DFT results

- YScZn₆ in #123, neutral Y on the Sc site (Y_Sc), 32-atom host supercell: optPBE-vdW electronic density of states near the Fermi level (within about 0.4 eV) 0.301 states/eV per atom
- TaIr in #141, Ti replacing Ta (Ti_Ta), sublattice concentration 1/18: DFT (r2SCAN) electronic density of states near the Fermi level (within about 0.4 eV) 0.517 states/eV per atom
- Ti5Te4 in I4/m, Co substituting for Ti (7-fold site), 1 in 15: DFT (PBEsol) electronic density of states near the Fermi level (within about 0.4 eV) 0.897 states/eV per atom
- Cu₃PS₄ in #215, neutral S on the P site (S_P), 32-atom host supercell: hybrid DFT (HSE06) electronic density of states near the Fermi level (within about 0.4 eV) 0.160 states/eV per atom
- Pt₇Cu in #225, Pd replacing Pt (Pd_Pt) (next to 12 Pt), sublattice concentration 1/28: r2SCAN+rVV10 electronic density of states near the Fermi level (within about 0.4 eV) 1.106 states/eV per atom
- TaWS₄ in #160: r2SCAN+D3(BJ) electronic density of states near the Fermi level (within about 0.4 eV) 0.333 states/eV per atom
- Sr₂CuO₂ClBr in #107: DFT (r2SCAN) electronic density of states near the Fermi level (within about 0.4 eV) 0.126 states/eV per atom
- NiSiP2 in P-4m2, neutral P-on-Ni antisite, 32-atom cell: DFT (r2SCAN) electronic density of states near the Fermi level (within about 0.4 eV) 0.328 states/eV per atom
- Nb₅Si₂P in #69, neutral P on the Si site (P_Si), 32-atom host supercell: AM05 electronic density of states near the Fermi level (within about 0.4 eV) 0.545 states/eV per atom
- SrAgAl₆ in #123, neutral vacancy on the Al sublattice (V_Al) (5-fold site), 32-atom host supercell: OFR2 electronic density of states near the Fermi level (within about 0.4 eV) 0.286 states/eV per atom
- Mg5RhCu4 in P4/mmm, Li substituting for Mg (site 2 of 3), 1 in 20: r2SCAN+rVV10 electronic density of states near the Fermi level (within about 0.4 eV) 0.289 states/eV per atom
- Sc₄PdGa₃ in #25: r2SCAN-L electronic density of states near the Fermi level (within about 0.4 eV) 0.757 states/eV per atom
- NbMo3S7Se in Cm, neutral Mo vacancy (next to 5 S and 1 Se), 24-atom cell: r2SCAN+D3(BJ) (remark: doubtful: the cell, or its vacuum, may be too small for this result) electronic density of states near the Fermi level (within about 0.4 eV) 0.408 states/eV per atom
- Co₃Ni in #139: DFT (r2SCAN) electronic density of states near the Fermi level (within about 0.4 eV) 0.817 states/eV per atom, spin polarisation near the Fermi level -68.15 %, largest local magnetic moment (spin contribution) 1.975 Bohr magnetons
- Sc₄SiAsS₂ in #10, Al replacing Si (Al_Si), sublattice concentration 1/4: r2SCAN+SOC electronic density of states near the Fermi level (within about 0.4 eV) 0.299 states/eV per atom
- RuPd₃Ni₂ in #10: HSE12 electronic density of states near the Fermi level (within about 0.4 eV) 0.744 states/eV per atom
- TaSi₃C₄ in #156, Mo replacing Si (Mo_Si) (site 2 of 3), sublattice concentration 1/12: DFT (PBEsol) electronic density of states near the Fermi level (within about 0.4 eV) 0.327 states/eV per atom
- A15 Cr₃Si, Pt replacing Si (Pt_Si), sublattice concentration 1/8: rev-vdW-DF2 electronic density of states near the Fermi level (within about 0.4 eV) 0.751 states/eV per atom
- Mg₂PdAu₄Zn in #123: hybrid DFT (HSE06) electronic density of states near the Fermi level (within about 0.4 eV) 0.250 states/eV per atom
- Pt₃Sn₂ in #63, In replacing Sn (In_Sn) (7-fold site), sublattice concentration 1/12: rev-vdW-DF2 electronic density of states near the Fermi level (within about 0.4 eV) 0.401 states/eV per atom
- Fe₅Co₇Pt₂ in #12: MS1 electronic density of states near the Fermi level (within about 0.4 eV) 0.568 states/eV per atom, spin polarisation near the Fermi level -48.65 %, largest local magnetic moment (spin contribution) 2.975 Bohr magnetons
- Cu3Au-type PdCu₃, In replacing Cu (In_Cu), sublattice concentration 1/24: DFT (r2SCAN) electronic density of states near the Fermi level (within about 0.4 eV) 0.287 states/eV per atom
- Ba₅InAl₅ in #187, neutral vacancy on the Ba sublattice (V_Ba) (5-fold site), 33-atom host supercell: hybrid DFT (HSE06) electronic density of states near the Fermi level (within about 0.4 eV) 0.575 states/eV per atom
- ZrNbN₂ in #186, neutral Zr on the Nb site (Zr_Nb), 32-atom host supercell: vdW-DF2 electronic density of states near the Fermi level (within about 0.4 eV) 0.413 states/eV per atom